Simulation summary

Compound	Symmetry	System	Method	Remark	Result
cubic Nb1 Ni2	Fd$\bar{3}$m, No. 227	-	OFR2	-	electronic density of states near the Fermi level (within about 0.4 eV) 1.422 states/eV per atom
tetragonal Ge2 N1 Sc2 Ti2	I4/mmm, No. 139	(100) facet, 8.0-Å-thick slab	DFT (LDA)	-	workfunction 3.58 eV
Nb1 P1 Ta2	-	(010) slab, ~14 Å thick, indexed on the ordered crystal's axes, outermost Nb replaced by Zr	DFT (PBEsol)	-	workfunction 3.90 eV
monoclinic Al1 As8 Ga3 In4	Pm, No. 6	neutral Ga-on-As antisite (site 2 of 8), 32-atom supercell, elemental reference states	r²SCAN+SOC	doubtful: it includes the strain energy of another functional's geometry	defect formation energy 2.10 eV
Ta5Ga3	-	(100) film, about 10 Å thick, with Al for the outermost Ga	DFT (PBEsol)	-	mean nearest-neighbour distance 2.632 Å; vertical distance between the top and bottom atoms 8.983 Å; distance from a substituent to the closest unsubstituted atom of the slab 2.661 Å
GeC	P2/m	neutral Ge vacancy (site 2 of 2), 32-atom cell, Ge-rich	PBEsol+D3(BJ)	doubtful: it includes the strain energy of another functional's geometry	defect formation energy 3.57 eV
MgLa2SiO6	I4/m	(100) surface, 8.0 Å film	optPBE-vdW	-	theoretical min. direct gap 3.864 eV
trigonal Hf6 Ni1 Te2	P31m, No. 157	-	optB88-vdW	-	electronic density of states near the Fermi level (within about 0.4 eV) 0.633 states/eV per atom
monoclinic Ni1 Pt1 S4	P2/m, No. 10	ultrathin sheet, 1-layer	N12-SX	doubtful: this k-mesh is coarse for a metal	conduction band minimum below the vacuum level 5.13 eV
MgCd2Hg2Se5	I-4m2	(100) surface, 8.6 Å film	DFT (PBEsol)	-	theoretical min. direct gap 0.965 eV
trigonal Mg1 Mn1 O6 Te1	P312, No. 149	neutral missing O atom, supercell of 27 atoms	EV93	not the ground state	theoretical max. energy gap near E$_F$ 0.990 eV; theoretical gap between the highest occupied and lowest unoccupied levels 0.990 eV
Au3In3Sb	R-3	Pb substituting for In, 1 in 12	DFT (PBEsol)	-	ΔE$_{sub}$ 0.19 eV
monoclinic Cd1 S2 Zn1	Cm, No. 8	-	r²SCAN+D4	-	cell volume per atom 22.0 Å³ per atom
orthorhombic Hf1 La2 O5	Cmcm, No. 63	neutral La-on-Hf antisite, supercell of 48 atoms	DFT (r2SCAN)	-	avg. 1NN radial relaxation around the defect (+ outward, − inward) 0.242 Å; maximum change in position of a host atom 0.295 Å
CoNi4O8	C2/m	-	hybrid DFT (HSE06)	-	largest atomic spin magnetic moment 1.591 Bohr magnetons
rhombohedral Cd2 Mg1 Te7 Zn4	R3m, No. 160	neutral Mg-on-Zn antisite (site 4 of 4), 42-atom supercell, elemental reference states	hybrid DFT (HSE06)	-	defect formation energy -0.87 eV
monoclinic Al3 Ni2 Ru3 Ti2	C2/m, No. 12	-	MACE-MPA-0 (machine-learned potential)	without LO-TO splitting	highest-frequency Γ mode without LO–TO splitting 321 cm^-1
tetragonal Ag1 Pd1 Zr1	I4mm, No. 107	(110) facet, 12.3-Å-thick slab	mBEEF	-	electronic density of states near the Fermi level (within about 0.2 eV) 0.557 states/eV per atom
orthorhombic Nb2 Si6 W1	C222, No. 21	neutral missing Nb atom, 36-atom supercell, elemental reference states	DFT (r2SCAN)	-	defect formation energy 3.61 eV
monoclinic As4 Ca2 In2 Sr1	C2/m, No. 12	-	hybrid DFT (HSE06)	-	formation energy -0.92 eV per atom
monoclinic Co1 Ni2 Rh1 Ru2	Cm, No. 8	-	DFT (r2SCAN)	-	formation energy 0.13 eV per atom
orthorhombic Cu2 F4 O4 Pb3 Sr1	Amm2, No. 38	-	DFT (r2SCAN)	-	formation energy -1.89 eV per atom
Ca2Pd4PAs3	P-4m2	neutral B interstitial, 40-atom cell	HSE12	-	electronic density of states near the Fermi level (within about 0.4 eV) 0.279 states/eV per atom
monoclinic N2 S2 Sr5	C2/m, No. 12	(010) facet, 9.7-Å-thick slab	HISS	-	theoretical min. direct gap 1.843 eV
monoclinic Lu2 O7 Ti2	C2/m, No. 12	Hf-on-Lu substitution, 1 out of 6	EV93	-	net spin magnetic moment per cell 0.994 Bohr magnetons; largest atomic spin magnetic moment 0.365 Bohr magnetons
monoclinic As2 Ga7 P3 Sb2	Cm, No. 8	Ge-on-Ga substitution (site 3 of 7), x_Ge = 14.3%	DFT (r2SCAN)	-	unit-cell edge length a 17.20 Å; lattice parameter b 4.205 Å; unit-cell parameter c 9.768 Å; ⟨d⟩ from the doped site to its 4 NNs 2.466 Å; volumetric strain based on volume per atom 1.229 %
rhombohedral BiAlO$_3$	R3c, No. 161	Ir-on-Bi substitution, 1 out of 8	DD-r²SCANH	-	theoretical max. energy gap near E$_F$ 4.147 eV; theoretical gap between the highest occupied and lowest unoccupied levels 4.147 eV
MgSbSe2Br	C2/m	(110) surface, 11.3 Å film	WC	doubtful: it includes the strain energy of another functional's geometry	surface formation energy 0.31 J/m2
hexagonal Fe3 Pt1	P6$_3$/mmc, No. 194	(0001) facet, 6.4-Å-thick slab	DFT (r2SCAN)	-	net magnetization 2.35 μB/atom
Cd5S3Se2	Immm	-	DFT (PBEsol)	-	cell volume per atom 20.6 Å³ per atom
rhombohedral I2 Sr1	R$\bar{3}$m, No. 166	ultrathin sheet, thickness of 3 layers	HSE06+D3	-	cleavage energy 0.11 J/m2
monoclinic Ag1 Cu8 Pt3	C2/m, No. 12	-	DFT (PBEsol)	without LO-TO splitting	highest-frequency Γ mode without LO–TO splitting 255 cm^-1